First-principles data

When Nb on Si's site in GeSi3 (P-4m2) (an ordered alloy, on the 2g site with 2 Si + 2 Ge neighbours at a mean 2.38 Å) is calculated with r²SCAN (remark: the spin is unsure), the unpaired-electron count n_unp at a net charge of +1 is 0.0, the unpaired-electron count n_unp at a net charge of 0 is 1, the unpaired-electron count n_unp at a net charge of -1 is 2, the Nb site-projected magnetic moment inside the PAW augmentation sphere, defect charge 0 is 0.67 μB and the Nb site-projected magnetic moment inside the PAW augmentation sphere, defect charge -1 is 1.17 μB.

We ran RPBE on r²SCAN geometries on Cu hopping between interstitial positions in ditungsten carbide (No. 162) (remark: not checked against measurements) and found that its migration barrier within the (001) plane is 1.78 eV, its upper-bound activation energy for migration in three dimensions is 2.92 eV and its dissolution energy of Cu at the rate-limiting saddle point (reference: bulk copper) is 5.24 eV.

We ran LC-ωPBE-D3(BJ)/SMD//B3LYP-D4 with no outer waters on the aqueous conversion of [Ti(C3H3O4)2(OH)2(H2O)] (distorted octahedral, singlet, ligand bound by 3 carboxyl O, protonated at carboxyl O ×2) to [Ti(C3H2O4)(C3H3O4)(OH)(H2O)] (octahedral, singlet, ligand bound by 4 carboxyl O, protonated at carboxyl O) (balanced by liquid water; ligand, in any protonation state: malonate) (remark: not checked against measurements) and found that its standard ΔG at 25 °C is -2.2 kJ mol⁻¹.

We ran ωB97M-V//ωB97X-D3(BJ) on an intermediate in the insertion reaction AlF3 + SiH2 → Al(SiH2F)F2 in the gas phase (singlet, with both the old and the new bonds) (remark: not checked against measurements) and found that its H − H(separated reactants) at 298 K is -129.2 kJ mol⁻¹.